First-principles data

GaAl4As5 (I-4), (100) surface, 18.0 Å film
functional: DFT-LDA
electron affinity: 4.53 eV

PtCuSn2 (P-3m1)
functional: PET-OMAD-S (machine-learned potential)
volume: 19.2 Å³/atom

VWN2 (Imm2), nickel substitutional on vanadium, 1 in 8
functional: SevenNet-0 (machine-learned potential)
substitution energy: 2.33 eV

CoNi3Ge2Si2 (Pm)
functional: DFT-LDA
density of states within about 0.4 eV of the Fermi level: 0.344 states/eV per atom

MgZnO2 (P-4m2), copper substitutional on zinc, 1 in 8
functional: r2SCAN meta-GGA
calculated widest gap near the Fermi level: 1.426 eV
calculated gap between filled and empty levels: 0.000 eV
measured: Mg0.5Zn0.5O (alloy): band gap = 4.5 eV (film, metastable solid solution)

ScAlO3 (C2/m), (100) surface, 12.3 Å film
functional: DFT (PBEsol)
surface energy: 0.61 J/m2

monoclinic NaNiO2, nitrogen substitutional on oxygen, 25% N
functional: DFT (PBEsol)
lattice constant a: 5.051 Å
lattice constant b: 2.902 Å
lattice constant c: 5.505 Å
mean distance from the doped site to its 2 nearest neighbours: 1.910 Å
change in volume per atom: -1.773 %

V2MnCo (P4/mmm), (110) facet, 6.1 Å film
functional: DFT (PBEsol)
surface energy: 2.79 J/m2

cubic ZrN
functional: DFT (PBE)
density of states within about 0.4 eV of the Fermi level: 0.333 states/eV per atom

MgPbO2 (P4/nmm), (100) facet, 6.0 Å film
functional: HSE06@PBE
electron affinity: 2.86 eV

2H-WTe2, 2D slab, 3 layers
functional: DFT-LDA
electron affinity: 3.97 eV

Sr4In2PN (Amm2)
functional: DFT (PBE)
bulk modulus: 27 GPa

CuTaS3 (Pnma), (001) surface, 11.7 Å film
functional: SevenNet-0 (machine-learned potential)
surface energy: 0.17 J/m2

γ′-TaCo3, (111) facet, 4.1 Å film
functional: DFT (PBE)
work function: 4.75 eV

AuCu3-type LuGa3, (111) facet, 12.0 Å film
functional: SCAN
remark: doubtful: it includes the strain energy of another functional's geometry
surface energy: 1.10 J/m2

NbSiC2 (P3m1)
functional: DFT (PBE)
density of states within about 0.4 eV of the Fermi level: 0.369 states/eV per atom